First-principles data

Compound  Space group  System  Functional  Remark  Result
the gas-phase reaction CH3N(CH3)CH2CHCH2 → CH3N(CH3)CHCHCH2 + H  -  -  r2SCAN+rVV10//PBE0-D3(BJ)  not checked against measurements  reaction enthalpy at 298 K 294.7 kJ/mol
wurtzite GaN with Mg on 4.17% of the cation sites and Ta on 2.08% of the cation sites  -  stress-free, one quasi-random Ga45Mg2TaN48 cell  r2SCAN+rVV10  -  effective coordination number of Ga 4.0; mean bond length of Ga 1.945 Å; effective coordination number of Mg 4.0; mean bond length of Mg 2.039 Å; effective coordination number of Ta 4.0; mean bond length of Ta 1.946 Å
cyclo[CCHCHCHCH] adsorbed on Si-terminated C54-TiSi2(111) precovered with 8.8 Si per nm²  -  1.36 nm² cell  RPBE//rev-vdW-DF2  the same calculation in rev-vdW-DF2 missed its lab check on clean surfaces; the surface itself rearranges  change in adsorption energy from the clean surface (positive if weaker) -0.01 eV
Si(100)(2×1)-Cl, one Cl atop each dimer atom  -  etch step (*Si)GeCl3 + HCl(g) → *SiH + GeCl4(g) (HCl breaking the last Ge-Si back bond; once the site has reacted with 2 Cl2; Ge in place of the reacting Si atom), 1.18 nm² cell  HSE06-D3(BJ)//r2SCAN+rVV10  not checked against measurements; includes the strain of a crowded layer  adsorption energy before reaction (negative if bound) -0.24 eV; reaction energy (from the separated reactants to the separated products) -2.01 eV; reaction energy (from the separated reactants to the adsorbed products, before desorption) -2.37 eV; desorption energy of the gaseous product 0.36 eV
Xe + Ta system (two neutral atoms in free space)  -  lowest electronic state found, relative to the separate atoms  scalar-relativistic Hartree-Fock  not checked against measurements  interaction energy (0.4 Å apart) 8463.6 eV; interaction energy (0.45 Å apart) 5849.0 eV; interaction energy (0.5 Å apart) 4179.5 eV; interaction energy (0.6 Å apart) 2297.2 eV; interaction energy (0.7 Å apart) 1322.7 eV; interaction energy (0.8 Å apart) 790.7 eV
amorphous In-Ga-O with In:Ga = 1:2  -  In atom (with a share of the trapped electrons; neighbours O at 2.04, 2.11, 2.18 and 2.35 Å; nearest metal In at 2.94 Å; 2.14 Å from the defect) at an O vacancy (charge 0; the missing O was bonded to 4 In; nearest metals In at 1.9 Å, In at 2.1 Å, In at 2.2 Å, Ga at 3.3 Å and In at 3.6 Å)  HSE06 on r2SCAN geometries  such values missed their lab check, which had only other elements; a learned potential made the glass  quadrupole coupling C_Q of ¹¹⁵In -318 MHz; field-gradient asymmetry η 0.46
sinoite (disilicon dinitride oxide)  -  P_Si–Hᵢ pair, charge -1, spin 1/2, about C1 symmetry, nucleus: Si with 1 O at 1.64 Å and 3 N at 1.70 to 1.72 Å, 2.73 Å from the atom with the most spin  r2SCAN on HSE06 geometries  this charge is never the stable one  net spin on the atom (in its Voronoi cell) 0.008 electrons
RhH(PF₃)₂ on Rh(111)  -  -  rev-vdW-DF2  a bond is so stretched that an adsorbate may be little more than its pieces; a ligand is bound by another atom than usual  shortest bond from adsorbate Rh to surface Rh 2.61 Å; shortest bond from adsorbate P to surface Rh 2.12 Å; shortest bond from adsorbate H to surface Rh 1.80 Å; Rh-P bond length within the adsorbate 2.16 Å; longest F-P bond length within the adsorbate 1.62 Å; Rh-H bond length within the adsorbate 1.66 Å
polar Pca2₁ HfO₂ containing Sr on 3.12% of cation sites together with compensating O-site vacancies on 1.56% of O sites  -  clamped to the polar phase's (111) plane at +1% biaxial strain, in its own lowest orientation, one quasi-random Hf31SrO63 cell  LDA  not checked against measurements  calculated band gap (counting any defect levels) 3.6 eV
IGZO  P2/m  Si_Ga–V_Zn pair, Ga and Zn ordered in rows, charge 0, spin 1/2, about C1 symmetry, nucleus: O with 1 Ga at 1.89 Å and 1 Zn at 1.99 Å, with the most spin  r2SCAN on HSE06 geometries  this charge is never the stable one  quadrupole coupling eQVzz/h of ¹⁷O -11.9 MHz; net spin on the atom (in its Voronoi cell) 0.762 electrons
monoclinic HfO2  P21/c  Mn on Hf's site, charge -1, spin 2, about C1 symmetry, nucleus: O with 3 Hf at 2.06 to 2.11 Å, 2.72 Å from the atom with the most spin  HSE06  -  principal ¹⁷O hyperfine value (smallest in size) -1.12 MHz; principal ¹⁷O hyperfine value (middle in size) -1.17 MHz; principal ¹⁷O hyperfine value (largest in size) -4.20 MHz; core-polarization part of the isotropic ¹⁷O hyperfine coupling 0.44 MHz
Ni₂Ta₃Si  Fd-3m  r2SCAN structure  LAK  -  mean Fermi velocity 1.49 ×10⁵ m/s